DFT results

reaction Mo((CH3)3CN)2(N(CH3)2)2* → Mo((CH3)3CN)2(CH3NCH2)(N(CH3)2)* + H* on Mo(110) precovered with 3.4 C2H5 per nm², slab cell with a surface area of 1.75 nm² / optB88-vdW//rev-vdW-DF2 (remark: the same calculation in rev-vdW-DF2 missed its lab check on clean surfaces' barriers; the layer rearranges into a higher form than its reference, and a lower one may exist) / barrier height from the adsorbed reactant to the transition state 0.56 eV / E_TS relative to the gas-phase reactant -2.02 eV / transition-state destabilisation relative to the clean surface, both energies referenced to the gas (positive = less stable) 2.17 eV